Computed values

CsCo2SbBr8 (R-3) by r2SCAN+U+rVV10 → magnitude of e²qQ/h at the Co site 9.79 MHz, highest nuclear quadrupole resonance frequency of cobalt 2.10 MHz, EFG tensor eigenvalue Vzz for Sb -0.24 ×10²¹ V/m², EFG asymmetry (Sb) 0.00, magnitude of e²qQ/h at the Sb site 3.15 MHz, highest nuclear quadrupole resonance frequency of antimony 0.945 MHz